DFT results

- Sr8PtSi2O14 (C2), (100) surface, ending in O over O and Sr, from the bulk band edges: HSE06 electron affinity (EA) 1.00 eV
- CoCu2Sr2O2S2 (I4/mmm), (101) surface, terminated by CoO over S, from the bulk band edges: r²SCAN electron affinity (EA) 3.31 eV
- Nb3AgO8 (Ibam), Ag-site Yb, in equilibrium with the host's decomposition products: r2SCAN with HSE06 band edges (remark: further charges may be stable) formation energy in the +1 charge state with the Fermi level at the valence band maximum -0.37 eV
- Co0.254Rh0.746 (Fm-3m), random alloy: r²SCAN mean magnitude of m_s(Rh) inside atomic spheres 0.38 Bohr magnetons, mean magnitude of m_s(Co) inside atomic spheres 2.21 Bohr magnetons
- Sr2NiReO6 (I4/m), (001) surface, ending in NiReO4 over Sr2O2: r²SCAN electron work function 4.10 eV
- C14 Laves phase Mg2Ba, (0001) surface, terminated by a half-occupied layer of Mg over Ba: r²SCAN direction-averaged surface stress (tensile positive) 0.7 N/m
- ZnMg2SeS2 (Cmc21), (110) surface, terminated by MgZnSeS over Mg2S2: r²SCAN direction-averaged surface stress (tensile positive) 0.2 N/m
- Pd5YAs (P4/mmm), (101) surface, terminated by a half-occupied layer of Pd over Pd and Pd: r²SCAN electron work function 4.22 eV
- Nb3Te4 (P63/m), neutral Te vacancy, site 2c at 1/3 2/3 0.25, Te-rich: r2SCAN+rVV10 formation energy without structural relaxation 3.24 eV, change in total magnetic moment 0.0 Bohr magnetons
- GeO2 (P42/mnm), Zn migration by the interstitial mechanism, rutile, charge +2: r²SCAN E_m along [0 0 1] 0.06 eV, E_m (3D, upper bound) 2.20 eV
- CuCa2Ge2 (C2/m), (010) surface, terminated by CuCa2Ge2 over CuCa2Ge2: r²SCAN direction-averaged surface stress (tensile positive) 0.4 N/m
- Sr3O5C (I4/mcm), self-trapped hole (STH): r²SCAN energy gain upon self-trapping 0.57 eV, trap level above the valence band edge 1.98 eV, structural distortion energy ΔE_dist 1.38 eV